{"formula": "F2 O7 Te2 V2", "sg": "P-1, no. 2", "xc": "r²SCAN+U+rVV10", "electron affinity (EA) of a single layer [eV]": 3.76, "net magnetisation M of the isolated layer [μB per formula unit]": 2, "layer thickness between outermost atomic planes [Å]": 4.42, "interlayer d-spacing of the bulk [Å]": 4.77, "shortest interatomic distance between layers [Å]": 2.71}
{"formula": "YBiBr6", "sg": "C2", "xc": "r²SCAN+rVV10", "electron affinity (EA) of a single layer [eV]": 3.38, "layer thickness between outermost atomic planes [Å]": 3.23, "interlayer d-spacing of the bulk [Å]": 6.36, "shortest interatomic distance between layers [Å]": 3.89}
{"formula": "AlSiTe", "sg": "R-3m", "xc": "r²SCAN+rVV10", "electron affinity (EA) of a single layer [eV]": 3.36, "layer thickness between outermost atomic planes [Å]": 8.18, "lattice strain on going from bulk to free-standing monolayer [%]": 0.0, "interlayer d-spacing of the bulk [Å]": 11.78, "shortest interatomic distance between layers [Å]": 4.27}
{"formula": "Ga1 Te1", "sg": "R-3m, no. 166", "xc": "r²SCAN+rVV10", "electron affinity (EA) of a single layer [eV]": 3.71, "layer thickness between outermost atomic planes [Å]": 4.91, "lattice strain on going from bulk to free-standing monolayer [%]": 0.0, "interlayer d-spacing of the bulk [Å]": 8.42, "shortest interatomic distance between layers [Å]": 4.23}
{"formula": "Cl2 O6 Te2 Zn3", "sg": "C2/m, no. 12", "xc": "r²SCAN+rVV10", "electron affinity (EA) of a single layer [eV]": 2.61, "layer thickness between outermost atomic planes [Å]": 4.86, "interlayer d-spacing of the bulk [Å]": 7.30, "shortest interatomic distance between layers [Å]": 3.47}
{"formula": "Br1 Mg1 Sb1 Sr1", "sg": "R-3m, no. 166", "xc": "r²SCAN+rVV10", "electron affinity (EA) of a single layer [eV]": 3.20, "layer thickness between outermost atomic planes [Å]": 10.87, "lattice strain on going from bulk to free-standing monolayer [%]": -1.1, "interlayer d-spacing of the bulk [Å]": 13.18, "shortest interatomic distance between layers [Å]": 3.72}
{"formula": "Ca2 I2 Te1", "sg": "R-3m, no. 166", "xc": "r²SCAN+rVV10", "electron affinity (EA) of a single layer [eV]": 3.35, "layer thickness between outermost atomic planes [Å]": 7.21, "lattice strain on going from bulk to free-standing monolayer [%]": 0.0, "interlayer d-spacing of the bulk [Å]": 10.63, "shortest interatomic distance between layers [Å]": 4.29}
{"formula": "I3 O9 Tl1", "sg": "R-3, no. 148", "xc": "r²SCAN+rVV10", "electron affinity (EA) of a single layer [eV]": 4.14, "layer thickness between outermost atomic planes [Å]": 3.23, "lattice strain on going from bulk to free-standing monolayer [%]": 0.5, "interlayer d-spacing of the bulk [Å]": 4.72, "shortest interatomic distance between layers [Å]": 2.79}
{"formula": "Co2 Mn1 O6", "sg": "Cmce, no. 64", "xc": "r²SCAN+U+rVV10", "electron affinity (EA) of a single layer [eV]": 7.05, "net magnetisation M of the isolated layer [μB per formula unit]": 3, "layer thickness between outermost atomic planes [Å]": 1.88, "interlayer d-spacing of the bulk [Å]": 4.44, "shortest interatomic distance between layers [Å]": 2.92}
{"formula": "Bi1 S3 Sn1 Tl1", "sg": "P2₁/m, no. 11", "xc": "r²SCAN+rVV10", "electron affinity (EA) of a single layer [eV]": 3.53, "layer thickness between outermost atomic planes [Å]": 9.80, "interlayer d-spacing of the bulk [Å]": 9.44, "shortest interatomic distance between layers [Å]": 3.13}
{"formula": "KHSe3", "sg": "P-1", "xc": "r²SCAN+rVV10", "electron affinity (EA) of a single layer [eV]": 3.35, "layer thickness between outermost atomic planes [Å]": 5.31, "interlayer d-spacing of the bulk [Å]": 6.55, "shortest interatomic distance between layers [Å]": 2.46}
{"formula": "Ga1 Te3 Y1", "sg": "Ama2, no. 40", "xc": "r²SCAN+rVV10", "electron affinity (EA) of a single layer [eV]": 4.70, "layer thickness between outermost atomic planes [Å]": 8.64, "interlayer d-spacing of the bulk [Å]": 11.82, "shortest interatomic distance between layers [Å]": 3.89}
{"formula": "SrCaBr4", "sg": "P2/m", "xc": "r²SCAN+rVV10", "electron affinity (EA) of a single layer [eV]": 2.35, "layer thickness between outermost atomic planes [Å]": 3.18, "lattice strain on going from bulk to free-standing monolayer [%]": 0.0, "interlayer d-spacing of the bulk [Å]": 6.22, "shortest interatomic distance between layers [Å]": 3.90}
{"formula": "Tl2O", "sg": "R-3m", "xc": "r²SCAN+rVV10", "electron affinity (EA) of a single layer [eV]": 3.90, "layer thickness between outermost atomic planes [Å]": 3.05, "lattice strain on going from bulk to free-standing monolayer [%]": -0.6, "interlayer d-spacing of the bulk [Å]": 6.38, "shortest interatomic distance between layers [Å]": 3.90}
{"formula": "Fr1 O3 Sb1", "sg": "R-3, no. 148", "xc": "r²SCAN+rVV10", "electron affinity (EA) of a single layer [eV]": 0.75, "layer thickness between outermost atomic planes [Å]": 5.95, "lattice strain on going from bulk to free-standing monolayer [%]": -0.4, "interlayer d-spacing of the bulk [Å]": 8.52, "shortest interatomic distance between layers [Å]": 4.08}
{"formula": "V(SH)S", "sg": "P21/m", "xc": "r²SCAN+rVV10", "electron affinity (EA) of a single layer [eV]": 3.81, "net magnetisation M of the isolated layer [μB per formula unit]": 2, "layer thickness between outermost atomic planes [Å]": 4.94, "interlayer d-spacing of the bulk [Å]": 6.29, "shortest interatomic distance between layers [Å]": 2.31}
{"formula": "C22H18CuN2O18Yb2", "sg": "P-1", "xc": "r²SCAN+rVV10", "electron affinity (EA) of a single layer [eV]": 4.98, "net magnetisation M of the isolated layer [μB per formula unit]": 1, "layer thickness between outermost atomic planes [Å]": 8.37, "interlayer d-spacing of the bulk [Å]": 7.21, "shortest interatomic distance between layers [Å]": 2.26}
{"formula": "Bi1 Ho1 I6", "sg": "C2, no. 5", "xc": "r²SCAN+rVV10", "remark": "4f levels left out", "electron affinity (EA) of a single layer [eV]": 3.35, "layer thickness between outermost atomic planes [Å]": 3.53, "lattice strain on going from bulk to free-standing monolayer [%]": 0.3, "interlayer d-spacing of the bulk [Å]": 6.97, "shortest interatomic distance between layers [Å]": 4.23}
{"formula": "Bi1 Se2", "sg": "C2/m, no. 12", "xc": "r²SCAN+rVV10", "electron affinity (EA) of a single layer [eV]": 3.57, "layer thickness between outermost atomic planes [Å]": 2.84, "interlayer d-spacing of the bulk [Å]": 5.47, "shortest interatomic distance between layers [Å]": 3.26}
{"formula": "C₃H₂KN₅O₅", "sg": "P2₁/c, no. 14", "xc": "r²SCAN+rVV10", "electron affinity (EA) of a single layer [eV]": 3.12, "layer thickness between outermost atomic planes [Å]": 10.68, "interlayer d-spacing of the bulk [Å]": 10.02, "shortest interatomic distance between layers [Å]": 2.15}
{"formula": "In2S3", "sg": "P-3m1", "xc": "r²SCAN+rVV10", "electron affinity (EA) of a single layer [eV]": 5.79, "layer thickness between outermost atomic planes [Å]": 6.01, "lattice strain on going from bulk to free-standing monolayer [%]": -0.2, "interlayer d-spacing of the bulk [Å]": 9.06, "shortest interatomic distance between layers [Å]": 3.77}
{"formula": "HgP2", "sg": "C2/m", "xc": "r²SCAN+rVV10", "electron affinity (EA) of a single layer [eV]": 4.67, "layer thickness between outermost atomic planes [Å]": 1.41, "interlayer d-spacing of the bulk [Å]": 3.49, "shortest interatomic distance between layers [Å]": 3.32}
{"formula": "Al1 Se3 Si1", "sg": "P-31m, no. 162", "xc": "r²SCAN+rVV10", "electron affinity (EA) of a single layer [eV]": 3.48, "layer thickness between outermost atomic planes [Å]": 3.27, "lattice strain on going from bulk to free-standing monolayer [%]": 0.0, "interlayer d-spacing of the bulk [Å]": 6.68, "shortest interatomic distance between layers [Å]": 3.87}
{"formula": "Br2 Se1 Sr2", "sg": "R-3m, no. 166", "xc": "r²SCAN+rVV10", "electron affinity (EA) of a single layer [eV]": 3.11, "layer thickness between outermost atomic planes [Å]": 6.79, "lattice strain on going from bulk to free-standing monolayer [%]": 0.0, "interlayer d-spacing of the bulk [Å]": 9.81, "shortest interatomic distance between layers [Å]": 3.99}
{"formula": "Cu2 Mo1 S4", "sg": "P-42m, no. 111", "xc": "r²SCAN+rVV10", "electron affinity (EA) of a single layer [eV]": 4.54, "layer thickness between outermost atomic planes [Å]": 2.58, "lattice strain on going from bulk to free-standing monolayer [%]": 0.0, "interlayer d-spacing of the bulk [Å]": 5.17, "shortest interatomic distance between layers [Å]": 3.65}
{"formula": "I3 Sb1", "sg": "R-3, no. 148", "xc": "r²SCAN+rVV10", "electron affinity (EA) of a single layer [eV]": 3.86, "layer thickness between outermost atomic planes [Å]": 3.55, "lattice strain on going from bulk to free-standing monolayer [%]": 0.3, "interlayer d-spacing of the bulk [Å]": 6.90, "shortest interatomic distance between layers [Å]": 4.16}
{"formula": "P2 S3", "sg": "Pmn2₁, no. 31", "xc": "r²SCAN+rVV10", "electron affinity (EA) of a single layer [eV]": 3.58, "layer thickness between outermost atomic planes [Å]": 2.40, "interlayer d-spacing of the bulk [Å]": 5.22, "shortest interatomic distance between layers [Å]": 3.61}
{"formula": "Ni1 P1 S3", "sg": "R-3, no. 148", "xc": "r²SCAN+rVV10", "electron affinity (EA) of a single layer [eV]": 4.59, "layer thickness between outermost atomic planes [Å]": 3.06, "lattice strain on going from bulk to free-standing monolayer [%]": 0.0, "interlayer d-spacing of the bulk [Å]": 6.34, "shortest interatomic distance between layers [Å]": 3.80}
{"formula": "Zr2TeS3", "sg": "C2/m", "xc": "r²SCAN+rVV10", "electron affinity (EA) of a single layer [eV]": 5.09, "layer thickness between outermost atomic planes [Å]": 3.96, "lattice strain on going from bulk to free-standing monolayer [%]": 0.0, "interlayer d-spacing of the bulk [Å]": 6.29, "shortest interatomic distance between layers [Å]": 3.70}
{"formula": "HfZr3Se8", "sg": "R-3m", "xc": "r²SCAN+rVV10", "electron affinity (EA) of a single layer [eV]": 5.15, "layer thickness between outermost atomic planes [Å]": 3.14, "lattice strain on going from bulk to free-standing monolayer [%]": 0.0, "interlayer d-spacing of the bulk [Å]": 6.35, "shortest interatomic distance between layers [Å]": 3.88}
{"formula": "C₈H₄O₄Sn", "sg": "C2, no. 5", "xc": "r²SCAN+rVV10", "electron affinity (EA) of a single layer [eV]": 2.48, "layer thickness between outermost atomic planes [Å]": 10.79, "interlayer d-spacing of the bulk [Å]": 11.13, "shortest interatomic distance between layers [Å]": 2.40}
{"formula": "I1 Pa1 S2", "sg": "Pmmn, no. 59", "xc": "r²SCAN+rVV10", "electron affinity (EA) of a single layer [eV]": 5.47, "layer thickness between outermost atomic planes [Å]": 7.70, "interlayer d-spacing of the bulk [Å]": 8.53, "shortest interatomic distance between layers [Å]": 3.83}